First-principles data

According to PBEsol, LiBaSF (P4/nmm) has an elastic constant C33 of 61.63 GPa, an elastic constant C44 of 34.13 GPa, a ν (Hill average) of 0.257, a polycrystalline longitudinal elastic wave velocity v_l of 4.548 km/s, a transverse elastic wave velocity in the polycrystal of 2.602 km/s and a θ_D from the mean sound velocity of 321.2 K.
According to HSE06, BiTaZn (I4/mmm) has an elastic constant C33 of 98.53 GPa, an elastic constant C44 of 44.75 GPa, a ν (Hill average) of 0.298, a polycrystalline longitudinal elastic wave velocity v_l of 3.359 km/s, a transverse elastic wave velocity in the polycrystal of 1.802 km/s and a θ_D from the mean sound velocity of 217.7 K.
According to PBEsol, O₄PbZr (I-4m2) has an elastic constant C33 of 192.4 GPa, an elastic constant C44 of 8.79 GPa and a ν (Hill average) of 0.425.
According to PBEsol, LaMgNi₂Zn₂ (P-3m1) has an elastic constant C33 of 125.3 GPa, an elastic constant C44 of 32.01 GPa, a ν (Hill average) of 0.326, a polycrystalline longitudinal elastic wave velocity v_l of 4.482 km/s, a transverse elastic wave velocity in the polycrystal of 2.276 km/s and a θ_D from the mean sound velocity of 294.3 K.
According to PBEsol, In₃LaY₂ (P4/mmm) has an elastic constant C33 of 76.61 GPa, an elastic constant C44 of 48.75 GPa and a ν (Hill average) of 0.309.
At the LDA level, AgBr₆Cu (R-3) shows an elastic constant C33 of 44.17 GPa, an elastic constant C44 of 3.29 GPa, a ν (Hill average) of 0.439, a polycrystalline longitudinal elastic wave velocity v_l of 2.522 km/s, a transverse elastic wave velocity in the polycrystal of 0.833 km/s and a θ_D from the mean sound velocity of 97.25 K.
At the GFN1-xTB (tight binding) level, Cu₂I₄Zn (P-42m) shows an elastic constant C33 of 37.43 GPa, an elastic constant C44 of 17.00 GPa, a ν (Hill average) of 0.284, a polycrystalline longitudinal elastic wave velocity v_l of 2.853 km/s, a transverse elastic wave velocity in the polycrystal of 1.566 km/s and a θ_D from the mean sound velocity of 162.4 K.
According to HSE06, P₂Pd₂Zr (P-3m1) has an elastic constant C33 of 214.9 GPa, an elastic constant C44 of 72.99 GPa, a ν (Hill average) of 0.335, a polycrystalline longitudinal elastic wave velocity v_l of 5.629 km/s, a transverse elastic wave velocity in the polycrystal of 2.804 km/s and a θ_D from the mean sound velocity of 369.1 K.
At the PBEsol level, Hf4C2SiSn (P-6m2) shows an elastic constant C33 of 286.9 GPa, an elastic constant C44 of 117.8 GPa, a ν (Hill average) of 0.234, a polycrystalline longitudinal elastic wave velocity v_l of 5.107 km/s, a transverse elastic wave velocity in the polycrystal of 3.008 km/s and a θ_D from the mean sound velocity of 393.5 K.
According to HSE06, Cu₂MgSrZn₂ (P-3m1) has an elastic constant C33 of 67.68 GPa, an elastic constant C44 of 19.87 GPa, a ν (Hill average) of 0.286, a polycrystalline longitudinal elastic wave velocity v_l of 4.040 km/s, a transverse elastic wave velocity in the polycrystal of 2.211 km/s and a θ_D from the mean sound velocity of 269.7 K.
At the PBEsol level, La2Pd2PBiO2 (P4mm) shows an elastic constant C33 of 78.17 GPa, an elastic constant C44 of 34.62 GPa, a ν (Hill average) of 0.317, a polycrystalline longitudinal elastic wave velocity v_l of 3.880 km/s, a transverse elastic wave velocity in the polycrystal of 2.007 km/s and a θ_D from the mean sound velocity of 250.3 K.
At the PBEsol level, B₄HfSc (P6/mmm) shows an elastic constant C33 of 413.3 GPa, an elastic constant C44 of 232.5 GPa, a Drude plasma energy ħω_p averaged over directions of 5.450 eV, a bare in-plane plasma frequency ω_p,ab of 5.490 eV, a bare c-axis plasma frequency ω_p,c of 5.370 eV and a directionally averaged resistivity–mean free path product of 11.87 10⁻¹⁶ Ω m².
According to PBEsol, C₂SbTi₄Zn (P-6m2) has an elastic constant C33 of 235.4 GPa, an elastic constant C44 of 74.81 GPa, a ν (Hill average) of 0.257, a polycrystalline longitudinal elastic wave velocity v_l of 6.401 km/s, a transverse elastic wave velocity in the polycrystal of 3.661 km/s and a θ_D from the mean sound velocity of 502.8 K.
According to PBEsol, CaIr₂PSi (I4mm) has an elastic constant C33 of 254.1 GPa, an elastic constant C44 of 89.55 GPa, a Drude plasma energy ħω_p averaged over directions of 3.956 eV, a bare in-plane plasma frequency ω_p,ab of 3.646 eV, a bare c-axis plasma frequency ω_p,c of 4.512 eV and a directionally averaged resistivity–mean free path product of 18.94 10⁻¹⁶ Ω m².
At the HSE06 level, InAl4P3As2 (I-4m2) shows an elastic constant C33 of 118.9 GPa, an elastic constant C44 of 55.70 GPa, a ν (Hill average) of 0.269, an empirical-model Hv of 6.648 GPa, a polycrystalline longitudinal elastic wave velocity v_l of 6.352 km/s and a transverse elastic wave velocity in the polycrystal of 3.572 km/s.
At the HSE06 level, MoNi3Zn2 (P4/mmm) shows an elastic constant C33 of 229.3 GPa, an elastic constant C44 of 122.0 GPa, a ν (Hill average) of 0.296, a polycrystalline longitudinal elastic wave velocity v_l of 5.675 km/s, a transverse elastic wave velocity in the polycrystal of 3.056 km/s and a θ_D from the mean sound velocity of 442.6 K.
According to PBEsol, Ge₂HfNb₂Ti (I4mm) has an elastic constant C33 of 319.5 GPa, an elastic constant C44 of 66.51 GPa and a ν (Hill average) of 0.346.
According to PBEsol, AlMoTi₂ (P4₂/mmc) has an elastic constant C33 of 312.8 GPa, an elastic constant C44 of 28.89 GPa, a ν (Hill average) of 0.375, a polycrystalline longitudinal elastic wave velocity v_l of 5.995 km/s, a transverse elastic wave velocity in the polycrystal of 2.680 km/s and a θ_D from the mean sound velocity of 360.4 K.
According to PBEsol, AsCNbTi (P-6m2) has an elastic constant C33 of 353.7 GPa, an elastic constant C44 of 186.8 GPa, a ν (Hill average) of 0.240, a polycrystalline longitudinal elastic wave velocity v_l of 7.330 km/s, a transverse elastic wave velocity in the polycrystal of 4.284 km/s and a θ_D from the mean sound velocity of 595.1 K.
At the PBEsol level, MoNi₅ (P-62m) shows an elastic constant C33 of 426.4 GPa, an elastic constant C44 of 65.18 GPa, a ν (Hill average) of 0.344, a polycrystalline longitudinal elastic wave velocity v_l of 6.144 km/s, a transverse elastic wave velocity in the polycrystal of 2.997 km/s and a θ_D from the mean sound velocity of 449.6 K.
At the rVV10 level, GeS₂SnTe₂ (P3m1) shows an elastic constant C33 of 32.84 GPa, an elastic constant C44 of 5.11 GPa and a ν (Hill average) of 0.376.
According to HSE06, AuNb₇ (P4/mmm) has an elastic constant C33 of 315.2 GPa, an elastic constant C44 of 64.09 GPa, a ν (Hill average) of 0.347, a polycrystalline longitudinal elastic wave velocity v_l of 5.275 km/s, a transverse elastic wave velocity in the polycrystal of 2.553 km/s and a θ_D from the mean sound velocity of 327.6 K.
According to HSE06, WZnAl2 (I4/mmm) has an elastic constant C33 of 360.8 GPa, an elastic constant C44 of 119.1 GPa, a ν (Hill average) of 0.201, a polycrystalline longitudinal elastic wave velocity v_l of 6.147 km/s, a transverse elastic wave velocity in the polycrystal of 3.760 km/s and a θ_D from the mean sound velocity of 505.0 K.
At the PBEsol level, Pb5S4Se (R-3m) shows an elastic constant C33 of 84.19 GPa, an elastic constant C44 of 50.19 GPa, a ν (Hill average) of 0.267, a polycrystalline longitudinal elastic wave velocity v_l of 3.595 km/s, a transverse elastic wave velocity in the polycrystal of 2.027 km/s and a θ_D from the mean sound velocity of 226.0 K.